Computed values

Calculations on Cd4FeOTe2Se2 (C2, no. 5) with PBEsol+DMFT yield a calculated band gap of 0.00 eV. Calculations on a neutral Ge vacancy (next to 2 S and 4 Se) in Sn2Ge3S2Se3 (Cm) (30-atom cell) with PBEsol yield a mean outward shift of the defect site's first shell of neighbours of 0.104 Å and a largest shift of a host atom of 0.157 Å. With PBEsol, we obtain for AgAlSiTe2Se2 (C2, no. 5) a hole mass (harmonic mean over directions) of 0.274 m_e, a shear modulus (Hill average) of 19.15 GPa, a Young's modulus (Hill average) of 48.73 GPa, a highest zone-centre vibration of the computed cell of 382.3 cm⁻¹, an energy of mixing from AgAlSiTe4 and AgAlSiSe4 in the I-4 structure of 12.78 meV/atom and a Poisson's ratio (Hill average) of 0.273. With HISS, we obtain for a (100)-oriented slab of Cd2HgTe3 (film thickness ca. 14 Å, Miller–Bravais indices {11-20} in the underlying hexagonal lattice) an ionization potential of 5.83 eV. With r2SCAN-L, we obtain for La-site Sr in CaLaPd5P2 (P4/mmm, no. 123) (on 1 of 4 sublattice sites) (remark: doubtful: it includes the strain energy of another functional's geometry) a substitution energy of 0.80 eV. Calculations on Ca3Mg2Ag (P4/mmm) with PET-OMat-S (machine-learned potential) yield a formation energy of -0.15 eV per atom. With r2SCAN+SOC, we obtain for the neutral Ca self-interstitial in Ca2Rh3AlSi4 (P-4m2, no. 115) (30 atoms per supercell) a density of states within about 0.4 eV of the Fermi level of 0.410 states/eV per atom. Calculations on Co4AgSe8 (F-43m, no. 216) with PBEsol+DMFT yield a calculated band gap of 0.00 eV. With r2SCAN, we obtain for an atomically thin sheet of PbGe2Br6 (C2/m, no. 12) (3-layer-thick film) an electron affinity of 4.14 eV. Calculations on Cd3HgS2Se2 (R3m) with HSE06 yield a volume of 27.3 Å³ per atom. With PBEsol, we obtain for InAl2As3 (Pmn2_1, no. 31) a formation energy of -0.35 eV per atom. Calculations on a neutral O-site vacancy (site 4 of 5) in Li2UMo2O10 (P-1, no. 2) (30 atoms per supercell) with MS0 yield a calculated widest gap near the Fermi level of 2.273 eV and a calculated gap between filled and empty levels of 0.481 eV. Calculations on neutral antisite Ni on the Sn sublattice in ZrPdNiSn (F-43m, no. 216) (32 atoms per supercell) with r2SCAN yield a mean outward shift of the defect site's first shell of neighbours of -0.082 Å and a largest shift of a host atom of 0.415 Å. Calculations on neutral antisite Sc on the Cu sublattice in Sc2PdCu (P4/mmm, no. 123) (32 atoms per supercell) with HSE06 yield a density of states within about 0.4 eV of the Fermi level of 0.528 states/eV per atom. Calculations on the (100) facet of RuIr4 (I4/m, no. 87) (d_slab = 9.0 Å) with HSE06 yield a density of states within about 0.2 eV of the Fermi level of 0.961 states/eV per atom. Calculations on a neutral Si-site vacancy (next to 1 Nb, 4 Si, 5 Ti and 2 Zr) in ZrNbTi6Si8 (P2/m, no. 10) (32 atoms per supercell) with HSE06 yield a density of states within about 0.4 eV of the Fermi level of 0.472 states/eV per atom.